Computed values

Within ωB97M-V/SMD//B3LYP-D4 with no outer waters, the water-solvated [Pd(C2H3O2)2(H2O)2] complex (square planar, singlet, ligand bound by 2 carboxyl O; ligand, in any protonation state: acetate) is found to have a Pd partial atomic charge (IAO) of 1.00 e, a mean intrinsic atomic orbital charge per acetate ligand of -0.59 e, a mean IAO charge of the aqua ligands of 0.09 e and a q_IAO(most positive H) of 0.434 e.